According to rev-vdW-DF2, the reaction of adsorbed Al(CH3)2 with adsorbed MoOCl4 to form adsorbed Al(CH3)2Cl and MoOCl3 on Mo(110) (remark: this method puts whole depositions too far uphill) has a reaction energy with each species adsorbed separately of -0.63 eV.